At the DFT-r2SCAN level, the (010) facet of monoclinic TaVO5 in P21/m (7.5 Å thick) shows an E_vac − E_VBM of 7.0 eV.
According to HSE06@PBE, the (010) facet of orthorhombic Ge2N2O in Cmc21 (11.7 Å thick) has an E_vac − E_VBM of 7.5 eV.
At the DFT-PBEsol level, a neutral vacant Te site in a sheet of Bi2Se2Te (supercell of 35 atoms) shows an E_vac − E_VBM of 5.2 eV.
At the HSE06@PBE level, the (001) facet of rock-salt magnesium sulphide in Fm-3m (15.7 Å thick) shows an E_vac − E_VBM of 6.2 eV.
At the PBE+D3(BJ) level, a sheet of InGaSe2 in Pmn21 (1 layer) shows an E_vac − E_VBM of 5.9 eV.
At the DFT-PBEsol level, the (11-20) facet of trigonal Al3PAs2 in P3m1 (5.9 Å thick) shows an E_vac − E_VBM of 5.4 eV.
According to HSE06@PBE, the (11-20) facet of hexagonal Cs3HBr2 in P-6m2 (4.9 Å thick) has an E_vac − E_VBM of 4.6 eV.
At the DFT-r2SCAN level, the (100) facet of beta-cesium chromium trichloride (18.6 Å thick) (remark: not the ground state) shows an E_vac − E_VBM of 3.6 eV.
According to DFT-PBEsol, the (010) facet of orthorhombic GaAl2Sb3 in Imm2 (19.6 Å thick) has an E_vac − E_VBM of 4.7 eV.
At the DFT-PBE level, the (11-20) surface of CdHgSSe in P3m1 (4.3 Å film) shows an E_vac − E_VBM of 5.8 eV.
At the HSE06@PBE level, the (110) surface of Cs2SiF6 in Fm-3m (12.5 Å film) shows an E_vac − E_VBM of 9.5 eV.
At the HSE06@PBE level, the (10-10) surface of 4H-SiC in P63mc (10.7 Å film, hydrogen-capped) shows an E_vac − E_VBM of 5.6 eV.
At the DFT-r2SCAN level, the (11-20) surface of SiGe in P3m1 (4.0 Å film, hydrogen-capped) shows an E_vac − E_VBM of 5.1 eV.
According to DFT-r2SCAN, the (001) surface of MoO2 in Fd-3m (8.1 Å film) has an E_vac − E_VBM of 4.4 eV.
At the DFT-PBE level, the (11-20) facet of CuPt-ordered InGaAs2 (6.2 Å thick) shows an E_vac − E_VBM of 4.8 eV.
At the HSEsol level, the (001) facet of B1 lithium chloride (10.1 Å thick) shows an E_vac − E_VBM of 8.1 eV.
According to RPBE, the (010) facet of orthorhombic Sc3In2N5 in Immm (9.1 Å thick) has an E_vac − E_VBM of 3.8 eV.
According to r2SCAN+rVV10, the (110) facet of orthorhombic potassium triselenide in Cmc21 (17.9 Å thick) has an E_vac − E_VBM of 4.4 eV.
According to rVV10, a 2D sheet of rhombohedral InSbSe3 in R3m (2-layer stack) (remark: doubtful) has an E_vac − E_VBM of 5.2 eV.
According to PBE0@PBE, a 2D sheet of monoclinic Sn2SSe3 in P21/m (2-layer stack) has an E_vac − E_VBM of 6.8 eV.
At the DFT (LDA) level, a 2D sheet of triclinic Zr3Se2S4 in P-1 (2-layer stack) shows an E_vac − E_VBM of 6.3 eV.
At the SCAN level, the (100) facet of orthorhombic In2AlAs2Sb in Imm2 (6.5 Å thick) shows an E_vac − E_VBM of 5.1 eV.
At the HSE06@PBE level, the (001) facet of monoclinic CaMgO4 in P21/c (10.3 Å thick) shows an E_vac − E_VBM of 6.0 eV.
According to DFT-PBE, a slab model of the (100) surface of zirconium dioxide (~9 Å thick) has an E_vac − E_VBM of 5.1 eV.
At the PW91 level, the (100) surface of In2AlN3 in Cmc21 (5.1 Å film) shows an E_vac − E_VBM of 4.7 eV.
At the DFT-PBEsol level, a 2D sheet of In2SeS (remark: doubtful) shows an E_vac − E_VBM of 6.1 eV.
According to revPBE, the (100) facet of monoclinic zirconium titanate in C2/m (10.1 Å thick) has an E_vac − E_VBM of 5.5 eV.
According to DFT (LDA), a 2D sheet of trigonal Ge2Sb2Se5 in P-3m1 (2-layer stack) has an E_vac − E_VBM of 5.2 eV.
According to HSE06@PBE, the (111) facet of antifluorite lithium sulphide (6.6 Å thick) has an E_vac − E_VBM of 5.4 eV.
At the MS2 level, the (0001) facet of β-silicon nitride (5.9 Å thick) shows an E_vac − E_VBM of 6.2 eV.
According to DFT-PBE, the (0001) facet of rhombohedral InGaO3 in R-3 (14.3 Å thick) has an E_vac − E_VBM of 6.1 eV.
According to DFT-PBEsol, the (010) facet of monoclinic CdZnSe2 in Cm (8.3 Å thick) has an E_vac − E_VBM of 5.8 eV.